Cu (copper) in Fm-3m by RPBE + Boltzmann transport with electron-phonon scattering → phonon-limited electrical resistivity at 295 K 1.87 uOhm cm, electron mean free path λ at 295 K, from the ρλ product and the phonon-limited resistivity 37.0 nm
o-phase Hf0.5Zr0.5O2 with W(001) top and bottom electrodes and 6.0 added O per nm², W atom (bonded to 1 H at 2.02 Å, 1 O at 2.05 Å and 8 W at 2.62 to 3.43 Å; bonded to the added H; in the electrode's outer plane that the polarization points towards) at H on O's site (1.1 Å outside the electrode's outer plane that the polarization points towards) in a stack by PBEsol ΔSCF on r²SCAN geometries (remark: atoms' shifts narrowly missed their lab check; one small model of the interface; the stack has a lower, rebuilt form; includes a wider rearrangement of the stack) → W 4f CLS vs. the same atom with the defect absent -0.41 eV, contribution of initial-state effects to the tungsten 4f XPS shift compared with the same atom without the defect -0.43 eV, ΔEB^final(W 4f), screening term only, vs. the same atom without the defect 0.02 eV
gas-phase dissociation Sn(O)Me2 → SnMe2 + O by r²SCAN-D4//ωB97X-D3(BJ) (remark: not checked against measurements) → 0 K bond dissociation energy 3.80 eV
an interstitial N2 molecule in amorphous In-Ga oxide (In:Ga = 1:2), mean over sites beside voids, Fermi level at the conduction band minimum, against N2 gas by HSE (remark: a learned potential made the glass; not checked against measurements; without dispersion) → ΔEf (charge 0) 1.90 eV
cleavage of the Si–O bond by aqueous H2F3⁻ in the Si(OH)3-OSi(OH)3 cluster model of SiO2, 3 additional explicit water molecules, 1 M etchant, associative mechanism by LC-ωPBE-D3(BJ)/SMD//B3LYP-D4 (remark: this method missed its lab check; the change with temperature is unreliable) → log10 of the per-bond transition state theory rate in s⁻¹ at 80 °C in 1 M etchant 5.0
gas-phase reaction ScCl3 → ScCl2 + Cl by r²SCAN+rVV10//PBE0-D3(BJ) (remark: not checked against measurements) → enthalpy of reaction at 298 K 502.3 kJ mol⁻¹
hydroxylated (101) face of α-cristobalite (SiO2) bearing 4.9 Q³ silanols per nm², etch step (*O)3ZrF + HCl(g) → (*O)2ZrClF···*OH (HCl adding across the Zr-O back bond; Zr in place of the reacting Si atom), 1.63 nm² slab model by HSE06-D3(BJ)//r²SCAN+rVV10 (remark: r2SCAN+rVV10 missed its lab check on barriers) → ΔE‡ measured from the separated reactants -0.18 eV, reverse barrier 0.50 eV
thermal ALD of Ni2Si on Ni-terminated δ-Ni2Si(100) (axes b < a < c) from Ni(dmap)2, then SiH4, then H2, doses: 10 Pa for 2 s then 100 Pa for 10 s then 100 Pa for 10 s, with 5 s purges, dmap: 1-dimethylamino-2-propoxide by a mean-field microkinetic model on optB88-vdW//rev-vdW-DF2 (worse than guessing on published processes) (remark: this model missed its lab check; growth from the precursor alone may be false; the model has no sink for the precursor's carbon, so any that stays limits growth; saturation is unsure, as dense layers rebuild the surface; self-limited growth, off the film's composition; the amount may depend on the film's assumed reach) → net Ni growth per cycle at 300 °C 10 atoms/nm², net Si growth per cycle at 300 °C 20 atoms/nm², net Ni growth per cycle at 400 °C 7.9 atoms/nm², net Si growth per cycle at 400 °C 16 atoms/nm²
the reaction ScCl* + H* → Sc* + HCl* on Al/Sc-terminated Al3Sc(111) by optB88-vdW//rev-vdW-DF2 (remark: this method puts whole depositions too far uphill) → ΔE_rxn (species adsorbed separately) 2.88 eV
amorphous In-Zn mixed oxide with a molar In-to-Zn ratio of 1:1, O atom (neighbours Zn at 1.93 Å (which has 5 O), In at 1.99 Å (5 O), In at 2.11 Å (6 O)), quenched, defect-free, sample ID 3, 1 eV broadening applied, energy calibrant: measured ZnO peak by r²SCAN with a full core hole (remark: not checked against measurements; a learned potential made the glass) → O K-edge XAS peak cross-section (1st of 4 peaks) 0.76 Mb, X-ray absorption cross-section σ at the 2nd of 4 O K-edge peaks 0.81 Mb, O K-edge NEXAFS cross section at the 3rd of 4 maxima 0.56 Mb, O K-edge XAS peak cross-section (peak 4 of 4) 0.40 Mb
Si substituting for Co at the coincidence interface of Si-terminated CoSi2(111) with two sheets of graphene, a single antisite per 1.10 nm², commensurate at 3:7 surface unit cells, relative rotation 10.9°, graphene under 0.1% and 0.1% strain by r²SCAN+rVV10 (remark: the same calculation in r2SCAN missed its lab check; an idealized interface, with no sites tried inside the graphene) → ΔW_sep per antisite (Rice–Wang), antisite on the CoSi2 fracture surface, negative if embrittling -0.01 eV, change in the work of separation per unit area, antisite atom on the CoSi2 fracture surface 0.00 J/m^2
(221)[1-10] STGB in C11b WSi2 by RPBE (remark: not checked against measurements) → W_sep (work of separation) 2.87 J/m^2
N2H4/AlN(10-10), clean surface, non-dissociative adsorption, θ = 1.08 nm⁻² by r²SCAN+rVV10 → adsorption-induced deformation energy of the surface 0.51 eV, distortion energy of the adsorbate, E_dist,ads 0.52 eV, ΔE_int of the deformed adsorbate and slab -3.71 eV, nonlocal vdW term of the adsorption energy -0.24 eV, ΔZPE of adsorption 0.07 eV, largest harmonic wavenumber of the adsorbed species 3514 1/cm
5-fold site of α-AlF3(01-12), reaction Al(NH3)* + NH3(g) → Al(NH3)2* at a top Al atom (originally bonded to 5 F), A = 1.92 nm² per surface cell by HSE06-D3(BJ)//r²SCAN+rVV10 (remark: not checked against measurements; a state may be metastable) → ligand-uptake reaction energy 0.43 eV
H3O⁺-promoted acid hydrolysis of the Si–N bond at the SiF2-NH unit of the silicon nitride model ring SiF2NH(SiH2NH)2 in water, 3 additional explicit water molecules, 1 M etchant, associative mechanism by PBE0-D3(BJ)/SMD//B3LYP-D4 (remark: this method missed its lab check; ωB97M-V's Si-N barriers are far below those from measured etch rates) → maximum Gibbs energy rise from the reactants or any minimum to a later transition state at 25 °C 63.9 kJ mol⁻¹, log10 of the per-bond transition state theory rate in s⁻¹ at 25 °C in 1 M etchant 1.6
decomposition of adsorbed Ta(NH2)Br3 to adsorbed Ta(NH)Br3 and adsorbed H on the nitrogen-terminated (10-11) face of ε-TaN by harmonic transition-state theory on optB88-vdW//rev-vdW-DF2 (remark: the same calculation in rev-vdW-DF2 missed its lab check on barriers) → log10 of the forward rate constant in s⁻¹ at 200 °C 3.0, log10 of the forward rate constant in s⁻¹ at 300 °C 4.8, log10 of the forward rate constant in s⁻¹ at 400 °C 6.0, base-10 logarithm of the per-site reverse rate constant in s⁻¹ at 300 °C and unit coverages -4.2